Calculated properties

hybrid DFT (HSE06) run on ZrTiMoCu (F-43m), Mn substituting for Ti, 1 in 8 (remark: doubtful) finished: substitution energy = 0.75 eV
DFT (PBEsol) run on MnFe4Ni (Amm2), (010) surface, 8.5 Å film finished: average nearest-neighbor distance = 2.355 Å, height difference between the highest and lowest nuclei in the film = 7.400 Å, minimum atomic pair distance r_min = 2.246 Å
HSE06+D3 run on H4NI (P4/nmm) finished: unit-cell parameter a = 6.123 Å, unit-cell parameter c = 4.415 Å; vs measured: a = 4.315 Å (tetragonal CsCl type, below -42 C)
hybrid DFT (HSE06) run on trigonal MgYPt₂Si₂ (P3̄m1), (112̄0) face, 8.4 Å film (remark: doubtful: it includes the strain energy of another functional's geometry) finished: specific surface energy = 1.50 J/m2
rMS-RPBEl run on hexagonal Sr₆PtBi₂ (P6̄2m), neutral Sr-on-Bi antisite (Sr_Bi), 27-atom cell, from the pure elements (remark: doubtful: it includes the strain energy of another functional's geometry) finished: defect formation enthalpy ΔHf = 3.77 eV
DFT (r2SCAN) run on tetragonal Pd₂CuAl₃ (P4/mmm), (110) face, 8.6 Å film finished: work function = 4.75 eV
rev-vdW-DF2 run on TiNiSi4 (C2/m), neutral Ni vacancy, 36-atom cell, from the pure elements (remark: doubtful: it includes the strain energy of another functional's geometry) finished: defect formation enthalpy ΔHf = 1.93 eV
rSCAN run on monoclinic Cs₂GeBr₃Cl₂I (Cm) (remark: doubtful: it includes the strain energy of another functional's geometry) finished: formation energy from the elements = -1.41 eV/atom
DFT-LDA run on rhombohedral Y₄Zr₃O₁₂ (R3̄), (101̄1) face, 9.6 Å film finished: theoretical lowest direct bandgap = 3.607 eV
DFT (r2SCAN) run on tetragonal TiMoC (I4₁md), (110) face, 4.5 Å film finished: average nearest-neighbor distance = 2.042 Å, height difference between the highest and lowest nuclei in the film = 2.913 Å, minimum atomic pair distance r_min = 2.017 Å
HSE06+D3 run on InGaSeTe (P63mc), sheet, 3 layers finished: average nearest-neighbor distance = 2.638 Å, thickness t measured between outermost atomic centres = 22.44 Å, mean layer spacing = 8.654 Å
DFT (r2SCAN) run on Nb3Ru4Ga (R-3m), neutral Nb-on-Ga antisite, 32-atom cell finished: maximum host-atom displacement Δr_max = 0.113 Å
hybrid DFT (HSE06) run on orthorhombic RhPt₅In₂ (Pbam), Co at the Rh position (Co_Rh), 1 in 4 finished: near-Fermi-level density of states (DOS, window half-width ≈ 0.4 eV) = 0.443 states/eV per atom, spin polarization ratio near the Fermi energy = -1.69 %, net spin magnetization integrated over the cell = 1.183 Bohr magnetons, largest on-site spin moment = 2.494 Bohr magnetons
DFT (PBEsol) run on tetragonal BaInAuGe₂ (I4mm), Bi at the Ge position (Bi_Ge), 1 in 10 finished: near-Fermi-level density of states (DOS, window half-width ≈ 0.4 eV) = 0.352 states/eV per atom
DFT (r2SCAN) run on HfZrGa2 (I-4m2) finished: mean atomic volume = 18.8 A^3/atom
BEEF-vdW run on ZrTiPt2Si2 (P-4m2), Ga substituting for Si (site 2 of 2), 1 in 8 finished: substitution energy = 0.62 eV